## AlN (P4₂/mnm), N-on-Al antisite defect (N_Al)
DD-RSH-CAM results
(2+/+) double donor level above the valence band: 1.51 eV
(2+/+) double donor level below the conduction band: 4.62 eV
(-/2-) double acceptor level above the valence band: 3.78 eV
(-/2-) double acceptor level below the conduction band: 2.36 eV
(2-/3-) triple acceptor level above the valence band: 4.76 eV
(2-/3-) triple acceptor level below the conduction band: 1.37 eV

## stannite Cu₂MgSnS₄, Sn-site vacancy (V_Sn)
r²SCAN with HSE06 band edges results
(-/2-) double acceptor level above the valence band: 1.35 eV
(-/2-) double acceptor level below the conduction band: 0.13 eV

## Cu₂GaBS₄ (I-4), H in an interstitial position (Hᵢ)
r²SCAN with HSE06 band edges results
(+/-) transition level above the valence band: 1.16 eV
(+/-) transition level below the conduction band: 1.92 eV

## BiInSe₃ (R3m), In-site vacancy (V_In)
r²SCAN+rVV10 with HSE06 band edges results
remark: further charges may be stable
(+/3-) transition level above the valence band: 0.59 eV
(+/3-) transition level below the conduction band: 0.63 eV

## diamond cubic Si (Fd-3m), Zn on Si's site next to interstitial C
DFT-HSE06 results
remark: Zn_Si–C_i can rearrange into a lower defect
(-/2-) double acceptor level above the valence band: 1.11 eV
(-/2-) double acceptor level below the conduction band: 0.04 eV

## CdZnTe₂ (R3m), F incorporated on the Te sublattice (F_Te), 3a site at (0, 0, 0.13)
r²SCAN+rVV10 with HSE06 band edges results
(+/-) transition level above the valence band: 1.07 eV
(+/-) transition level below the conduction band: 0.62 eV

## CdZnSe₂ (Cm), Sm incorporated on the Cd sublattice (Sm_Cd), 2a site at (0.24, 0, 0.73)
r²SCAN+rVV10 with HSE06 band edges results
remark: 4f levels left out
(+/0) donor level above the valence band: 1.83 eV
(+/0) donor level below the conduction band: 0.02 eV

## MgZrIrIn (F-43m), B incorporated on the In sublattice (B_In)
r²SCAN with HSE06 band edges results
(0/-) acceptor level above the valence band: 0.92 eV
(0/-) acceptor level below the conduction band: 0.19 eV

## In₄Sn₃O₁₂ (P1), In-on-Sn antisite defect (In_Sn), 1a site at (0.26, 0.08, 0.54)
r²SCAN with HSE06 band edges results
(0/-) acceptor level above the valence band: 0.93 eV
(0/-) acceptor level below the conduction band: 1.81 eV

## La₂Zr₂O₇ (C2/m), H in an interstitial position (Hᵢ)
DFT-HSE06 results
(+/-) transition level above the valence band: 4.01 eV
(+/-) transition level below the conduction band: 1.63 eV

## Ge₃TeSe₂ (P3m1), N incorporated on the Te sublattice (N_Te)
r²SCAN+rVV10 with HSE06 band edges results
(0/-) acceptor level above the valence band: 0.00 eV
(0/-) acceptor level below the conduction band: 0.69 eV

## h-BN, Al in an interstitial position (Alᵢ)
DD-RSH-CAM results
(3+/+) transition level above the valence band: 2.27 eV
(3+/+) transition level below the conduction band: 4.47 eV
(+/0) donor level above the valence band: 4.77 eV
(+/0) donor level below the conduction band: 1.97 eV
(0/-) acceptor level above the valence band: 5.61 eV
(0/-) acceptor level below the conduction band: 1.13 eV

## Mg₂Cd₃TeS₄ (I-4m2), Al incorporated on the Mg sublattice (Al_Mg)
DFT-HSE06 results
(+/0) donor level above the valence band: 1.73 eV
(+/0) donor level below the conduction band: 0.04 eV

## TlLuTe2 (R-3m), Zr on Lu's site
r²SCAN+rVV10 with HSE06 band edges results
(+/0) donor level above the valence band: 0.21 eV
(+/0) donor level below the conduction band: 0.75 eV
(0/-) acceptor level above the valence band: 0.61 eV
(0/-) acceptor level below the conduction band: 0.35 eV

## TbPtSb (F-43m), interstitial H
r²SCAN with HSE06 band edges results
remark: 4f levels left out
(+/-) transition level above the valence band: 0.25 eV
(+/-) transition level below the conduction band: 0.56 eV

## B₂CS (I-42d), S-site vacancy (V_S)
DD-RSH-CAM results
remark: further charges may be stable
(2+/+) double donor level above the valence band: 0.46 eV
(2+/+) double donor level below the conduction band: 1.85 eV
(+/0) donor level above the valence band: 0.96 eV
(+/0) donor level below the conduction band: 1.35 eV

## Sr₂In₂O₅ (C2/m), Sr-on-In antisite defect (Sr_In)
DFT-HSE06 results
remark: further charges may be stable
(0/-) acceptor level above the valence band: 0.87 eV
(0/-) acceptor level below the conduction band: 2.16 eV

## Cd8Te7Se (F-43m), N on Te's site, site 4a at 0 0 0
DFT-HSE06 results
(0/-) acceptor level above the valence band: 0.08 eV
(0/-) acceptor level below the conduction band: 1.32 eV

## chalcopyrite BeSnAs₂, As-site vacancy (V_As)
r²SCAN with HSE06 band edges results
(+/0) donor level above the valence band: 0.29 eV
(+/0) donor level below the conduction band: 1.04 eV
(0/-) acceptor level above the valence band: 0.72 eV
(0/-) acceptor level below the conduction band: 0.62 eV

## GaVO₄ (C2/m), H in an interstitial position (Hᵢ)
DFT-HSE06 results
(+/0) donor level above the valence band: 2.40 eV
(+/0) donor level below the conduction band: 1.31 eV

## theta-Al₂O₃, Ga incorporated on the Al sublattice paired with an O-site vacancy (Ga_Al–V_O)
PBE0 results
(0/-) acceptor level above the valence band: 6.72 eV
(-/2-) double acceptor level above the valence band: 6.79 eV

## orthorhombic As₂O₅, W incorporated on the As sublattice (W_As), 4a site at (0.12, 0.65, 0.9)
DFT-HSE06 results
remark: further charges may be stable
(+/0) donor level above the valence band: 3.08 eV
(+/0) donor level below the conduction band: 0.69 eV

## NaSmSe₂ (R-3m), Br incorporated on the Se sublattice (Br_Se)
DFT-HSE06 results
remark: 4f levels left out
(+/0) donor level above the valence band: 2.50 eV
(+/0) donor level below the conduction band: 0.04 eV

## monoclinic HfO₂ (P2₁/c), C incorporated on the O sublattice paired with Sr incorporated on the Hf sublattice (C_O–Sr_Hf)
DFT-HSE06 results
remark: the host may rearrange around C_O–Sr_Hf(+1)
(2+/+) double donor level above the valence band: 3.23 eV
(2+/+) double donor level below the conduction band: 2.45 eV
(+/-) transition level above the valence band: 3.31 eV
(+/-) transition level below the conduction band: 2.37 eV

## PdGeO₄ (C2/m), F incorporated on the O sublattice (F_O), 4i site at (0.11, 0, 0.38)
DFT-HSE06 results
(+/0) donor level above the valence band: 1.73 eV
(+/0) donor level below the conduction band: 1.38 eV

## sinoite (Si₂ON₂), Ni incorporated on the Si sublattice (Ni_Si)
r²SCAN with HSE06 band edges results
remark: further charges may be stable
(+/0) donor level above the valence band: 0.64 eV
(+/0) donor level below the conduction band: 5.96 eV
(0/-) acceptor level above the valence band: 1.54 eV
(0/-) acceptor level below the conduction band: 5.06 eV
(-/2-) double acceptor level above the valence band: 3.77 eV
(-/2-) double acceptor level below the conduction band: 2.84 eV

## CaZrGeO₅ (P-1), Li incorporated on the Ca sublattice (Li_Ca)
r²SCAN with HSE06 band edges results
remark: further charges may be stable
(0/-) acceptor level above the valence band: 1.46 eV
(0/-) acceptor level below the conduction band: 4.21 eV

## CuAlTeSe (Cc), F incorporated on the Se sublattice (F_Se)
r²SCAN with HSE06 band edges results
remark: further charges may be stable
(+/-) transition level above the valence band: 1.35 eV
(+/-) transition level below the conduction band: 0.81 eV

## SrBe₃O₄ (P-62c), Li incorporated on the Be sublattice (Li_Be), 4f (1/3, 2/3, z) with z = 0.57
r²SCAN with HSE06 band edges results
remark: further charges may be stable
(0/-) acceptor level above the valence band: 1.54 eV
(0/-) acceptor level below the conduction band: 4.18 eV

## YCuSe2 (P2/m), Cu on Y's site, site 1a at 0 0 0
r²SCAN with HSE06 band edges results
remark: further charges may be stable
(0/-) acceptor level above the valence band: 0.10 eV
(0/-) acceptor level below the conduction band: 1.51 eV
(-/2-) double acceptor level above the valence band: 0.29 eV
(-/2-) double acceptor level below the conduction band: 1.32 eV

## Ba₂AlNbO₆ (Fm-3m), Al-on-Nb antisite defect (Al_Nb)
r²SCAN with HSE06 band edges results
remark: further charges may be stable
(-/2-) double acceptor level above the valence band: 1.30 eV
(-/2-) double acceptor level below the conduction band: 3.18 eV

## 2H-SiC (P63mc), interstitial H
DFT-HSE06 results
(+/-) transition level above the valence band: 1.75 eV
(+/-) transition level below the conduction band: 1.41 eV